DFT results

## Sr2V2O7 (Cmc21)
r²SCAN results
electron occupation of the 3d subshell per vanadium atom: 2.9
barycentre of the filled part of the V 3d band referenced to the valence band edge Ev: -4.22 eV
electron occupation of the 2p subshell per oxygen atom: 4.9
barycentre of the filled part of the O 2p band referenced to the valence band edge Ev: -2.94 eV

## Sc2MgIr4Ga (#123)
r²SCAN results
electron occupation of the 3d subshell per scandium atom: 1.9
Sc 3d-band center vs. EF (occupied states): -2.70 eV
electron occupation of the 5d subshell per iridium atom: 8.2
Ir 5d-band center vs. EF (occupied states): -2.51 eV
electron occupation of the 4s subshell per gallium atom: 1.2
Ga 4s-band center vs. EF (occupied states): -7.30 eV

## Eu2MgH6 (P-3m1)
r²SCAN results
electron occupation of the 5d subshell per europium atom: 1.6
barycentre of the filled part of the Eu 5d band referenced to the valence band edge Ev: -4.79 eV
electron occupation of the 4f subshell per europium atom: 6.9
barycentre of the filled part of the Eu 4f band referenced to the valence band edge Ev: -0.44 eV
electron occupation of the 1s subshell per hydrogen atom: 1.3
barycentre of the filled part of the H 1s band referenced to the valence band edge Ev: -4.84 eV

## Co2Fe3W(PO4)6 (#146)
r2SCAN+U results
electron occupation of the 3p subshell per phosphorus atom: 1.0
barycentre of the filled part of the P 3p band referenced to the valence band edge Ev: -6.18 eV
electron occupation of the 2p subshell per oxygen atom: 5.1
barycentre of the filled part of the O 2p band referenced to the valence band edge Ev: -4.01 eV

## Sr2Pt3Al4Ge (#115)
r²SCAN results
electron occupation of the 5d subshell per platinum atom: 9.2
Pt 5d-band center vs. EF (occupied states): -3.69 eV
electron occupation of the 3p subshell per aluminum atom: 2.2
Al 3p-band center vs. EF (occupied states): -3.36 eV
electron occupation of the 4s subshell per germanium atom: 1.4
Ge 4s-band center vs. EF (occupied states): -8.67 eV

## Nb3SeBr6Cl (P3m1)
r2SCAN+rVV10 results
electron occupation of the 3p subshell per chlorine atom: 5.4
barycentre of the filled part of the Cl 3p band referenced to the valence band edge Ev: -4.09 eV

## TiSn2 (#140)
r²SCAN results
electron occupation of the 3d subshell per titanium atom: 3.1
Ti 3d-band center vs. EF (occupied states): -1.56 eV
electron occupation of the 5s subshell per tin atom: 1.5
Sn 5s-band center vs. EF (occupied states): -7.47 eV
electron occupation of the 5p subshell per tin atom: 2.6
Sn 5p-band center vs. EF (occupied states): -3.08 eV

## Ca2Pt4Ga3Bi (#115)
r²SCAN results
electron occupation of the 5d subshell per platinum atom: 9.1
Pt 5d-band center vs. EF (occupied states): -3.56 eV
electron occupation of the 4s subshell per gallium atom: 1.3
Ga 4s-band center vs. EF (occupied states): -6.83 eV
electron occupation of the 4p subshell per gallium atom: 2.4
Ga 4p-band center vs. EF (occupied states): -3.57 eV

## ordered RbI0.625Br0.375 (#166)
r2SCAN+rVV10 results
electron occupation of the 4p subshell per rubidium atom: 6.0
barycentre of the filled part of the Rb 4p band referenced to the valence band edge Ev: -9.36 eV
electron occupation of the 5p subshell per iodine atom: 5.7
barycentre of the filled part of the I 5p band referenced to the valence band edge Ev: -0.44 eV
electron occupation of the 4p subshell per bromine atom: 5.8
barycentre of the filled part of the Br 4p band referenced to the valence band edge Ev: -0.97 eV

## C6H9BrN4O (#2)
r2SCAN+rVV10 results
electron occupation of the 2p subshell per carbon atom: 2.8
barycentre of the filled part of the C 2p band referenced to the valence band edge Ev: -5.40 eV
electron occupation of the 1s subshell per hydrogen atom: 0.6
barycentre of the filled part of the H 1s band referenced to the valence band edge Ev: -7.69 eV
electron occupation of the 2p subshell per oxygen atom: 5.0
barycentre of the filled part of the O 2p band referenced to the valence band edge Ev: -4.85 eV

## BaLaBiO4 (#74)
r²SCAN results
electron occupation of the 5p subshell per barium atom: 5.8
barycentre of the filled part of the Ba 5p band referenced to the valence band edge Ev: -11.48 eV
electron occupation of the 5d subshell per lanthanum atom: 1.2
barycentre of the filled part of the La 5d band referenced to the valence band edge Ev: -2.74 eV
electron occupation of the 4f subshell per lanthanum atom: 0.3
barycentre of the filled part of the La 4f band referenced to the valence band edge Ev: -1.72 eV

## ScMg5Rh6 (#65)
r²SCAN results
electron occupation of the 3d subshell per scandium atom: 1.8
Sc 3d-band center vs. EF (occupied states): -2.28 eV
electron occupation of the 4d subshell per rhodium atom: 8.8
Rh 4d-band center vs. EF (occupied states): -1.90 eV

## CrTi3Te6 (R-3)
r²SCAN results
electron occupation of the 5p subshell per tellurium atom: 4.5
Te 5p-band center vs. EF (occupied states): -3.24 eV

## Tl2PbHfSe4 (#15)
r2SCAN+rVV10 results
electron occupation of the 5d subshell per hafnium atom: 2.6
electron occupation of the 4p subshell per selenium atom: 4.6
barycentre of the filled part of the Se 4p band referenced to the valence band edge Ev: -2.81 eV

## Zn2GeAs4 (#62)
r²SCAN results
electron occupation of the 3d subshell per zinc atom: 10
barycentre of the filled part of the Zn 3d band referenced to the valence band edge Ev: -7.34 eV
electron occupation of the 4s subshell per germanium atom: 1.4
barycentre of the filled part of the Ge 4s band referenced to the valence band edge Ev: -9.41 eV
electron occupation of the 4p subshell per germanium atom: 2.5
electron occupation of the 4s subshell per arsenic atom: 1.7

## TlIn2GaF6 (R-3)
r²SCAN results
electron occupation of the 5p subshell per indium atom: 0.6
barycentre of the filled part of the In 5p band referenced to the valence band edge Ev: -3.84 eV
electron occupation of the 4s subshell per gallium atom: 0.4
barycentre of the filled part of the Ga 4s band referenced to the valence band edge Ev: -7.58 eV
electron occupation of the 4p subshell per gallium atom: 0.6
barycentre of the filled part of the Ga 4p band referenced to the valence band edge Ev: -5.64 eV

## KLiCuF6 (C2/m)
r²SCAN results
electron occupation of the 3p subshell per potassium atom: 6.0
barycentre of the filled part of the K 3p band referenced to the valence band edge Ev: -9.69 eV
electron occupation of the 3d subshell per copper atom: 8.6
barycentre of the filled part of the Cu 3d band referenced to the valence band edge Ev: -4.24 eV
electron occupation of the 2p subshell per fluorine atom: 5.6
barycentre of the filled part of the F 2p band referenced to the valence band edge Ev: -2.10 eV

## TmTe2 (#129)
r2SCAN+rVV10 results
electron occupation of the 5d subshell per thulium atom: 2.0
electron occupation of the 5s subshell per tellurium atom: 1.8
Te 5s-band center vs. EF (occupied states): -11.85 eV
electron occupation of the 5p subshell per tellurium atom: 4.4
Te 5p-band center vs. EF (occupied states): -3.53 eV

## K2SrNp2O7 (#139)
r2SCAN+U results
electron occupation of the 3p subshell per potassium atom: 6.0
barycentre of the filled part of the K 3p band referenced to the valence band edge Ev: -13.83 eV
electron occupation of the 6d subshell per neptunium atom: 1.6
barycentre of the filled part of the Np 6d band referenced to the valence band edge Ev: -4.41 eV
electron occupation of the 5f subshell per neptunium atom: 3.6
barycentre of the filled part of the Np 5f band referenced to the valence band edge Ev: -2.05 eV

## Rb8AuI4Cl3 (#166)
r2SCAN+rVV10 results
electron occupation of the 3p subshell per chlorine atom: 5.8
barycentre of the filled part of the Cl 3p band referenced to the valence band edge Ev: -1.71 eV

## InAlF6 (P-31c)
r²SCAN results
electron occupation of the 5s subshell per indium atom: 0.4
barycentre of the filled part of the In 5s band referenced to the valence band edge Ev: -4.51 eV
electron occupation of the 5p subshell per indium atom: 0.5
barycentre of the filled part of the In 5p band referenced to the valence band edge Ev: -2.74 eV
electron occupation of the 3p subshell per aluminum atom: 0.5
barycentre of the filled part of the Al 3p band referenced to the valence band edge Ev: -2.85 eV

## BaZn2(PO4)2 (#14)
r²SCAN results
electron occupation of the 5p subshell per barium atom: 6.0
barycentre of the filled part of the Ba 5p band referenced to the valence band edge Ev: -10.26 eV
electron occupation of the 3d subshell per zinc atom: 9.9
barycentre of the filled part of the Zn 3d band referenced to the valence band edge Ev: -3.76 eV
electron occupation of the 3p subshell per phosphorus atom: 1.0
barycentre of the filled part of the P 3p band referenced to the valence band edge Ev: -4.87 eV

## Mn2FeGe5 (#118)
r²SCAN results
electron occupation of the 3d subshell per manganese atom: 5.9
Mn 3d-band center vs. EF (occupied states): -2.51 eV
electron occupation of the 3d subshell per iron atom: 6.9
Fe 3d-band center vs. EF (occupied states): -2.75 eV
electron occupation of the 4s subshell per germanium atom: 1.5
Ge 4s-band center vs. EF (occupied states): -8.93 eV

## ZnGa2Sn2 (#127)
r²SCAN results
electron occupation of the 5s subshell per tin atom: 1.5
Sn 5s-band center vs. EF (occupied states): -6.71 eV
electron occupation of the 5p subshell per tin atom: 2.4
Sn 5p-band center vs. EF (occupied states): -2.86 eV

## La5Sn4 (#62)
r²SCAN results
electron occupation of the 5d subshell per lanthanum atom: 2.0
La 5d-band center vs. EF (occupied states): -1.73 eV
electron occupation of the 4f subshell per lanthanum atom: 0.1
La 4f-band center vs. EF (occupied states): -1.11 eV
electron occupation of the 5s subshell per tin atom: 1.4
Sn 5s-band center vs. EF (occupied states): -6.91 eV

## YRh2Ga3 (Cmcm)
r²SCAN results
electron occupation of the 4d subshell per yttrium atom: 1.9
Y 4d-band center vs. EF (occupied states): -2.53 eV
electron occupation of the 4d subshell per rhodium atom: 8.4
Rh 4d-band center vs. EF (occupied states): -2.85 eV
electron occupation of the 4s subshell per gallium atom: 1.1
Ga 4s-band center vs. EF (occupied states): -7.14 eV

## SrMg2Au2Ge2 (#166)
r²SCAN results
electron occupation of the 5d subshell per gold atom: 9.7
Au 5d-band center vs. EF (occupied states): -5.38 eV
electron occupation of the 4s subshell per germanium atom: 1.7
Ge 4s-band center vs. EF (occupied states): -8.53 eV
electron occupation of the 4p subshell per germanium atom: 3.7
Ge 4p-band center vs. EF (occupied states): -2.60 eV

## Tb2Ti3Si4 (#92)
r²SCAN results
electron occupation of the 5d subshell per terbium atom: 2.4
Tb 5d-band center vs. EF (occupied states): -2.41 eV
electron occupation of the 3d subshell per titanium atom: 2.9
Ti 3d-band center vs. EF (occupied states): -1.46 eV
electron occupation of the 3p subshell per silicon atom: 3.0
Si 3p-band center vs. EF (occupied states): -2.70 eV

## Mg3NiPt2 (Cmmm)
r²SCAN results
electron occupation of the 3d subshell per nickel atom: 9.1
Ni 3d-band center vs. EF (occupied states): -1.40 eV
electron occupation of the 5d subshell per platinum atom: 9.4
Pt 5d-band center vs. EF (occupied states): -3.37 eV

## beta′-NbRu
r²SCAN results
electron occupation of the 4d subshell per niobium atom: 4.0
Nb 4d-band center vs. EF (occupied states): -3.36 eV
electron occupation of the 4d subshell per ruthenium atom: 7.3
Ru 4d-band center vs. EF (occupied states): -3.43 eV

## La6RhSe3S2 (#12)
r2SCAN+rVV10 results
electron occupation of the 5d subshell per lanthanum atom: 2.1
La 5d-band center vs. EF (occupied states): -3.03 eV
electron occupation of the 4f subshell per lanthanum atom: 0.2
La 4f-band center vs. EF (occupied states): -2.49 eV
electron occupation of the 4d subshell per rhodium atom: 8.3
Rh 4d-band center vs. EF (occupied states): -2.56 eV

## CaMgPt2Al (#119)
r²SCAN results
electron occupation of the 5d subshell per platinum atom: 9.3
Pt 5d-band center vs. EF (occupied states): -3.49 eV
electron occupation of the 3p subshell per aluminum atom: 2.5
Al 3p-band center vs. EF (occupied states): -3.50 eV